surface reaction Mo(CH3C(CH2)(CH3)N)_ads → Mo_ads + CH3C(CH2)(CH3)N_ads on Mo(110) | r2SCAN+rVV10//rev-vdW-DF2 (remark: the same calculation in rev-vdW-DF2 missed its lab check; an earlier saddle may be higher) | activation barrier relative to the adsorbed reactant: 0.36 eV
the reaction CCHCHC(C)C* → CCHCHCC* + C* on Ru(0001) | rev-vdW-DF2 (remark: this method missed its lab check) | activation barrier relative to the adsorbed reactant: 0.94 eV